Q: What does transition-state theory on ωB97M-V//r²SCAN+rVV10 give for trimethylindium adsorbed on a full inhibitor layer of butanethiol (bound by BuSH + OH* → C4H9S* + H2O; 3.3 per nm²), less one molecule per cell, on amorphous HfO2 with 6.7 OH/nm² (supercell area of 1.19 nm²) (remark: not checked against measurements; one patch of a glass that a learned potential made; with estimated vibrations)?
A: The Arrhenius activation energy for molecular desorption (250 °C) is 1.11 eV, the log10(k_des/s⁻¹) for molecular desorption at 150 °C is 5.7, the log10(k_des/s⁻¹) for molecular desorption at 250 °C is 8.2 and the log10(k_des/s⁻¹) for molecular desorption at 350 °C is 9.9.